First-principles data

[DFT-r2SCAN] ScSbO4 (C2/c, No. 15), V_Sc[0] center, 24-atom cell: net spin magnetic moment per cell = 3 μB, largest local magnetic moment (spin contribution) = 0.677 μB
[DFT-r2SCAN] WPt5 (R32, No. 155): volume per atom = 15 Å^3/atom
[DFT-PBEsol] TaFe4Cd (F-43m, No. 216): magnetic moment per atom = 1.0 μ_B/atom
[DFT-r2SCAN] CsCdN3O6 (R3), S substituting for N, 8.33% S: net spin magnetic moment per cell = 1 μB, largest local magnetic moment (spin contribution) = 0.172 μB